cubic BaZrO₃ [Pm3̄m, #221] was studied in DFT-PBE (remark: doubtful), where its hole mass (harmonic mean over directions) equals 1.216 m_e.
MgCdGe2O6 [R3] was studied in DFT-PBEsol, where its hole mass (harmonic mean over directions) equals 2.317 m_e.
Within DFT-PBE, the copper bismuth fluoride CuBiF₄ [R3̄m, #166] (at 2.5 GPa) (remark: doubtful) is found to have a hole mass (harmonic mean over directions) of 6.467 m_e.
Within DFT-PBEsol, the lead cadmium telluride Pb₃CdTe₄ [R3̄m, #166] (remark: doubtful: the gap is so narrow that the bands may be inverted) is found to have a hole mass (harmonic mean over directions) of 0.235 m_e.
Ga₂SeS [P6₃mc, #186] was studied in r2SCAN+D3(BJ), where its hole mass (harmonic mean over directions) equals 0.403 m_e.
Within DFT (LDA), the indium gallium aluminum oxide InGaAl₂O₆ [R3, #146] (+1.5% uniaxial strain along [11-20]) (remark: doubtful) is found to have a hole mass (harmonic mean over directions) of 1.639 m_e.
24R-SiC (+1% biaxial strain in the (0001) plane) was studied in mBJ, where its hole mass (harmonic mean over directions) equals 0.539 m_e. Experiment gives unstrained SiC (6H, P63mc) a hole mass of 1 m_e (single overall value).
the calcium indium oxide Ca₂In₂O₅ [Ima2, #46] was studied in DFT-PBE (remark: doubtful), where its hole mass (harmonic mean over directions) equals 0.917 m_e.
alpha-MgSO₄ was studied in PBE+D3(BJ) (remark: doubtful), where its hole mass (harmonic mean over directions) equals 1.887 m_e.
the cadmium mercury selenide Cd₄HgSe₅ [I4̄m2, #119] was studied in rSCAN, where its hole mass (harmonic mean over directions) equals 0.165 m_e.
the strontium tin zirconium oxide Sr₂SnZrO₆ [I4/m, #87] was studied in optB88-vdW (remark: doubtful), where its hole mass (harmonic mean over directions) equals 2.507 m_e.
Within DFT-PBE, the lanthanum yttrium oxide La₄Y₂O₉ [R3, #146] (+0.5% biaxial strain in the (0001) plane) (remark: doubtful) is found to have a hole mass (harmonic mean over directions) of 2.618 m_e.
Hf3ZrSe8 [Pmm2] was studied in DFT-PBE (remark: doubtful: the gap is so narrow that the bands may be inverted), where its hole mass (harmonic mean over directions) equals 0.262 m_e.
Within DFT-PBE, CaReH9 [P63/mmc] is found to have a hole mass (harmonic mean over directions) of 0.570 m_e, a shear modulus (Hill average) of 12.53 GPa, a Young's modulus (Hill average) of 34.17 GPa, an elastic constant C11 of 70.15 GPa and an elastic constant C12 of 22.99 GPa.
the lead titanium zirconium oxide Pb₂TiZrO₆ [P4/mmm, #123] (at 4.5 GPa) was studied in DFT-PBEsol, where its hole mass (harmonic mean over directions) equals 0.422 m_e.
ZrGeO₄ [P4̄m2, #115] was studied in DFT-PBE (remark: doubtful), where its hole mass (harmonic mean over directions) equals 1.544 m_e.